Computed values

When the Ti2Ta2Zn (010) surface (Fmmm, no. 69) (film thickness 8.7 Å) is calculated with DFT (r2SCAN), the vacuum work function is 4.4 eV.
We ran r2SCAN+D3(BJ)-ATM on a two-dimensional crystal of NbMo2Se6 (Cm, no. 8) (2-layer-thick film) and found that its vacuum work function is 5.6 eV.
We ran rVV10 on neutral interstitial H (H_i) in TiMo3Se8 (P-6m2, no. 187) (36-atom simulation cell) and found that its average DOS within approximately ±0.4 eV of the Fermi level is 0.245 states/eV per atom.
When TaWMo4RuIr (Pmm2, no. 25) is calculated with optB88-vdW (remark: doubtful: it includes the strain energy of another functional's geometry), the ΔH_mix relative to W2Mo4RuIr (Pmmm) and Ta2Mo4RuIr (Pmmm) is -2.977 meV/atom.
We ran DFT (r2SCAN) on the SrMgCu2Zn2 (11-20) surface (P-3m1, no. 164) (film thickness 4.3 Å) and found that its vacuum work function is 3.6 eV.
We ran hybrid DFT (HSE06) on a neutral vacant Ni site (VNi) (site 3 of 7) in CoNi7Ge4 (Pm, no. 6) (24-site supercell, all Δμ = 0 relative to the elemental phases) (remark: doubtful: it includes the strain energy of another functional's geometry) and found that its E_f is 0.7 eV.
We ran hybrid DFT (HSE06) on a neutral vacant Ga site (VGa) (site 3 of 3) in Y2PtGa8 (P4/mmm, no. 123) (33-site supercell, all Δμ = 0 relative to the elemental phases) (remark: doubtful: it includes the strain energy of another functional's geometry) and found that its E_f is 0.7 eV.
When the (110) surface of Pd5Sn (Cmme) (9.1 Å film) is calculated with r2SCAN+SOC, the average DOS within approximately ±0.2 eV of the Fermi level is 0.696 states/eV per atom.
We ran DFT (PBEsol) on the LaPdP (11-20) surface (P6_3/mmc, no. 194) (film thickness 8.5 Å) and found that its surface energy σ is 1.4 J m-2.
We ran WC on ZrTiNbSb (I4/mmm) (remark: doubtful: it includes the strain energy of another functional's geometry) and found that its ΔH_mix relative to Ti2NbSb (P4/mmm) and Zr2NbSb (P4/mmm) is 31.54 meV/atom.
We ran rMS-RPBEl on NiSbO4 (I4_1md, no. 109) (remark: doubtful: it includes the strain energy of another functional's geometry) and found that its E_form is -1.0 eV/atom.
We ran hybrid DFT (HSE06) on Ir substituting for Si in diamond cubic Si (Fd-3m) (1 in 54) and found that its highest spin magnetic moment among all atomic sites is 0.011 μB.